Simulation summary

Task: estimate the r2SCAN+rVV10 result for one HF molecule in borophosphosilicate glass with three B and two P to 14 Si (modelled as Si28B6P4O75) (at one cell's lowest site, centred 2.52 Å from the nearest atom of the undisturbed glass, closest contact H to O 1.61 Å, at rest) (remark: the glass is a bond-switching model; for the intact gas, which may also react with the glass).
Answer: net Bader charge on the molecule -0.04 e, molecular bond distance d<sub>mol</sub> 0.957 Å, maximum host-atom displacement 0.04 Å and host strain energy 0.06 eV

Q: What does r2SCAN+rVV10 give for one HF molecule in Si<sub>4</sub>O<sub>5</sub>N<sub>2</sub> in non-crystalline form (transition-state structure in a ring of 8 Si, 3 N and 5 O atoms at the bottleneck of a single cell, with a closest contact of 1.80 Å (H–O), centered 1.91 Å from the nearest atom in the unperturbed amorphous network) (remark: a learned potential made the glass; for the intact gas, which may also react with the glass)?
A: The net Bader charge on the molecule is -0.04 e, the molecular bond distance d<sub>mol</sub> is 0.951 Å, the maximum host-atom displacement is 0.52 Å and the host strain energy is 0.59 eV.

Task: estimate the r2SCAN+rVV10 result for one HCl molecule in carbon-doped oxide (SiCOH) with one CH3 for every three Si (amorphous Si<sub>30</sub>C<sub>10</sub>O<sub>55</sub>H<sub>30</sub> model) (at the transition state in the bottleneck of one cell, centered 1.31 Å from the nearest atom of the unperturbed glass, shortest contact H···H 2.37 Å) (remark: the glass is a bond-switching model; what the saddle joins is unconfirmed; a lower path may be missing; the top is approximate, as no saddle converged).
Answer: net Bader charge on the molecule 0.01 e, molecular bond distance d<sub>mol</sub> 1.284 Å, maximum host-atom displacement 1.47 Å and host strain energy 0.67 eV

Q: What does r2SCAN+rVV10 give for one NH3 molecule in SiN:H (amorphous, H content 20 at.%, model Si<sub>44</sub>N<sub>62</sub>H<sub>26</sub>) (guest stationary in the most stable position of one cell, its centre 2.23 Å from the nearest atom of the empty glass, nearest guest–host pair N–H at 2.13 Å) (remark: the glass is a bond-switching model; for the intact gas, which may also react with the glass)?
A: The net Bader charge on the molecule is 0.02 e, the longest intramolecular bond length is 1.027 Å, the maximum host-atom displacement is 0.15 Å and the host strain energy is 0.05 eV.